MgPt2Si (Cmcm, No. 63) was studied in r²SCAN, where its volume equals 15 Å³ per atom.